{"formula": "tetragonal ordered Ta0.75Nb0.25Ru", "sg": "No. 123", "xc": "OFR2", "DOS within ~0.4 eV of E_F [states/eV per atom]": 0.816}
{"formula": "pyrite-type platinum diarsenide", "xc": "r2SCAN", "orientationally averaged effective hole mass (harmonic average) [m_0]": 0.200}
{"formula": "monoclinic SnAg2Sc2S6", "sg": "No. 12", "xc": "r2SCAN", "formation enthalpy [eV/atom]": -1.18}
{"formula": "tetragonal Sn2Ti2Sc2N (001) surface", "sg": "No. 139", "case": "14.7 Å thick film", "xc": "MACE-MPA-0 (machine-learned potential)", "surface energy [J/m2]": 0.62}
{"formula": "monoclinic HoH2O2Cl (010) surface", "sg": "No. 11", "case": "5.4 Å thick film", "xc": "SevenNet-l3i5 (machine-learned potential)", "surface energy [J/m2]": 0.48}
{"formula": "monoclinic GaIn4As2N3", "sg": "No. 12", "xc": "PET-MAD-S 1.6 (machine-learned potential)", "G_VRH [GPa]": 41.38, "Hill-averaged Young's modulus [GPa]": 107.3, "largest normal-mode wavenumber at the simulation cell's Brillouin-zone center [cm⁻¹]": 600.7, "isotropic Poisson ratio (VRH)": 0.297, "aggregate compressional wave velocity V_P [km s⁻¹]": 4.451, "polycrystalline transverse sound velocity [km s⁻¹]": 2.393}
{"formula": "orthorhombic La3GeS2 (010) surface", "sg": "No. 71", "case": "8.9 Å thick film", "xc": "PBEsol", "vacuum work function [eV]": 2.93}
{"formula": "rhombohedral ZrHfPb2O6", "sg": "No. 148", "xc": "ωB97X", "remark": "doubtful: the step to a band edge, which was taken from another method's bands, may not hold here", "absorption edge at α = 10 μm⁻¹ [eV]": 8.707, "power reflection coefficient at 589 nm [%]": 10.61, "real refractive index (589 nm)": 1.966, "real refractive index (193 nm)": 2.190}
{"formula": "monoclinic Zn5Ag2Ru", "sg": "No. 12", "case": "point defect Ga_Zn (next to 4 Ru and 8 Zn), 1/20 substitution", "xc": "r2SCAN", "remark": "doubtful: the average over energy may be far from the value at the Fermi level itself, and can even change the other way", "DOS within ~0.4 eV of E_F [states/eV per atom]": 0.351}
{"formula": "rhombohedral BiLaCa2O6", "sg": "No. 148", "xc": "HSE06", "a-axis lattice constant [Å]": 5.992, "c-axis length [Å]": 14.74, "mass density [g/cc]": 5.696, "⟨d_NN⟩ [Å]": 2.175, "smallest interatomic separation [Å]": 2.100}
{"formula": "tetragonal AlZr2Sc", "sg": "No. 123", "xc": "WC", "DOS within ~0.4 eV of E_F [states/eV per atom]": 0.940}
{"formula": "Pb5S4Se", "sg": "I4/m", "case": "(100) surface, 9.4 Å film", "xc": "HSE06", "electron affinity (EA) [eV]": 3.20}
{"formula": "monoclinic Zn3Cd3TeS3Se2", "sg": "No. 8", "xc": "HSE06", "calculated largest energy gap near the Fermi level [eV]": 1.719, "calculated gap between the highest occupied and lowest unoccupied levels [eV]": 1.719}
{"formula": "Pt4In", "sg": "I4/m", "case": "(100) surface, 9.4 Å film", "xc": "HISS", "vacuum work function [eV]": 5.04}
{"formula": "monoclinic Bi3Te2Se2 (001) surface", "sg": "No. 12", "case": "14.8 Å thick film", "xc": "TASK", "calculated bandgap energy [eV]": 0.00}
{"formula": "tetragonal NiCo2 (100) surface", "sg": "No. 139", "case": "4.9 Å thick film", "xc": "LDA", "remark": "doubtful: it includes the strain energy of another functional's geometry", "surface energy [J/m2]": 3.33}
{"formula": "monoclinic Hf4Se3STe4", "sg": "No. 8", "xc": "rev-vdW-DF2", "atomic volume [Å3/atom]": 27.2}
{"formula": "rhombohedral Hf7C3", "sg": "No. 166", "case": "point defect Ta_Hf (site 4 of 4), 1/28 substitution", "xc": "PBEsol", "energy of substitution [eV]": 0.27}
{"formula": "hexagonal TlBaSb", "sg": "No. 186", "xc": "PBEsol", "formation enthalpy [eV/atom]": -0.68}
{"formula": "trigonal Pt4TiSe10", "sg": "No. 164", "case": "neutral point defect Se_Pt (site 2 of 2), 45-atom simulation cell, with respect to the elemental phases", "xc": "r2SCAN", "remark": "doubtful: it includes the strain energy of another functional's geometry", "defect formation energy [eV]": 2.13}
{"formula": "orthorhombic NiHf3Ge2", "sg": "No. 62", "xc": "PBEsol+DMFT", "largest lasting magnetic moment of any d shell in the paramagnetic regime [Bohr magnetons]": 0.058, "maximum instantaneous local moment of a d shell [Bohr magnetons]": 1.019, "effective mass enhancement": 1.061}
{"formula": "rhombohedral RuKO3", "sg": "No. 148", "case": "neutral point defect V_Ru, supercell of 70 atoms", "xc": "PBEsol", "DOS within ~0.4 eV of E_F [states/eV per atom]": 0.497}
{"formula": "tetragonal copper cadmium germanium selenide", "case": "point defect Ru_Cu, 6.25% Ru doping", "xc": "r2SCAN", "a-axis lattice constant [Å]": 5.781, "c-axis length [Å]": 11.12, "average bond length at the dopant site (4 nearest neighbors) [Å]": 2.474, "relative change in mean atomic volume [%]": 0.582}
{"formula": "trigonal Mo2W2S5Te3", "sg": "No. 156", "case": "neutral point defect S_Te (site 2 of 3), 48-atom simulation cell, with respect to the elemental phases", "xc": "PET-OMat-S (machine-learned potential)", "remark": "doubtful: it includes the strain energy of another functional's geometry", "defect formation energy [eV]": -1.34}